Within HSE06, a neutral O vacancy (site 3 of 4) in Ag3AsO4 (P-1) (32-atom cell, from the pure elements) (remark: doubtful: it includes the strain energy of another functional's geometry) is found to have a defect formation energy of 1.63 eV. Pb2CdSnTe4 (R3m) was studied in HISS, where its electron band mass equals 0.14 m_e. The Mn_{Si} defect in MgSiO3 ilmenite (1 in 8) was studied in r²SCAN, where its substitution energy equals 2.54 eV. Within r²SCAN, a (010)-oriented Mo1 Ta1 surface (C2/m, no. 12) (9.0 Å film) is found to have an average nearest-neighbor distance of 2.686 Å, an extent of the slab's atomic coordinates along the surface normal of 6.729 Å and a shortest interatomic distance of 2.648 Å. Within MACE-MPA-0 (machine-learned potential), Ge1 Mg2 P4 Pb1 (I-4, no. 82) is found to have a modulus of rigidity (Hill average) of 18.74 GPa, a polycrystalline Young's modulus (Hill) of 51.22 GPa, an elastic stiffness constant C11 of 81.65 GPa, an elastic stiffness constant C12 of 56.02 GPa, an elastic stiffness constant C13 of 55.80 GPa and an elastic stiffness constant C33 of 79.56 GPa. Hg1 S2 Zn1 (R3m, no. 160) was studied in r2SCANh, where its theoretical widest DOS gap near the Fermi level EF equals 1.355 eV and its theoretical gap between the highest occupied and lowest unoccupied levels equals 1.355 eV. Within TASK, Cs1 K4 S4 Tl3 (Pm, no. 6) is found to have an onset energy of strong light absorption (abs. coeff. 10/μm) of 3.776 eV, a R at 589 nm of 13.16 %, a 589 nm refractive index of 2.139, an optical constant k at λ = 589 nm of 0.000, a 193 nm refractive index of 1.265 and an optical constant k at λ = 193 nm of 1.470. The Cl_{S} defect (5-fold site) in Au1 La1 S2 (Pbcm, no. 57) (1 in 16) was studied in PBEsol+D3(BJ) (remark: doubtful: it includes the strain energy of another functional's geometry), where its substitution energy equals 0.27 eV. a (110)-oriented Ca4 Ga2 N1 surface (I4_1/amd, no. 141) (8.4 Å film) was studied in HISS, where its average DOS within approximately ±0.2 eV of the Fermi level equals 0.265 states/eV per atom. The Br_{O} defect (2-fold site) in Ba1 O9 Si4 (P-6c2, no. 188) (1 in 18) was studied in PBEsol (remark: doubtful: the cell isn't fully relaxed), where its substitution energy equals 6.92 eV. Within PBEsol, the neutral V_{Sc} defect in Ag1 Cu1 Sc1 Y1 (P4mm, no. 99) (32-atom cell, from the pure elements) is found to have a defect formation energy of 1.49 eV. The P_{Ge} defect (site 6 of 6) in C1 Ge6 Si6 Sn1 (Cm, no. 8) (1 in 18) was studied in LDA (remark: doubtful: it includes the strain energy of another functional's geometry), where its substitution energy equals -0.40 eV. a (11-20)-oriented AlB2-type BaGa2 surface (4.4 Å film) was studied in r²SCAN, where its specific surface energy equals 0.73 J m⁻². Within LDA, L21 MnCo2Sn is found to have an average DOS within approximately ±0.4 eV of the Fermi level of 0.536 states/eV per atom, a near-EF spin polarization of 32.68 % and a largest on-site spin moment of 3.035 Bohr magnetons. In experiments on it, the ordered moment is 3.6 μB (L2_1, for Mn). Within PBEsol, Hf4Zr2GaBi2 (Amm2) is found to have a bulk modulus of 116 GPa. Within SevenNet-l3i5+D3(BJ) (machine-learned potential), As substituting for S (site 2 of 5) in W2MoS5Te (P3m1) (1 in 20) is found to have a substitution energy of 1.55 eV. Zr3RuLiZn (I4/mmm) was studied in r²SCAN, where its crystal density equals 6.858 g/cm3, its average nearest-neighbor distance equals 2.842 Å, its a-axis lattice constant equals 4.658 Å, its c-axis length equals 19.96 Å, its average distance from Zn to its 8 nearest neighbors equals 2.880 Å and its average distance from Li to its 8 nearest neighbors equals 2.880 Å. A neutral Te vacancy (next to 4 Zn) in MgZn2Se2Te (P3m1) (48-atom cell) was studied in HSE06, where its theoretical widest DOS gap near the Fermi level EF equals 1.256 eV and its theoretical gap between the highest occupied and lowest unoccupied levels equals 1.256 eV. Within HSE06, the (11-20) surface of LaPdSi (P63/mmc) (6.3 Å film) is found to have a theoretical VBM–CBM gap of 0.00 eV. Within DSH, the Ge_{W} defect (5-fold site) in α-La2W2O9 (1 in 4) is found to have a theoretical gap between the highest occupied and lowest unoccupied levels of 3.392 eV, a total magnetic moment per cell of 2 Bohr magnetons and a largest on-site spin moment of 0.717 Bohr magnetons. A neutral Ti vacancy in TiAl5 (Cmmm) (36-atom cell, Al-rich) was studied in TM (remark: doubtful: it includes the strain energy of another functional's geometry), where its defect formation energy equals 0.48 eV. Fe4 Mn3 (R3, no. 146) was studied in PBEsol, where its average DOS within approximately ±0.4 eV of the Fermi level equals 1.363 states/eV per atom, its near-EF spin polarization equals 40.33 % and its largest on-site spin moment equals 2.091 Bohr magnetons. The Cu_{Si} defect in Co2 Si2 Zr1 (I4/mmm, no. 139) (1 in 10) was studied in r2SCAN+rVV10, where its average DOS within approximately ±0.4 eV of the Fermi level equals 0.523 states/eV per atom. Within r2SCAN+SOC, the (110) surface of ScZrRuIn (P4mm) (11.4 Å film) is found to have a theoretical VBM–CBM gap of 0.00 eV.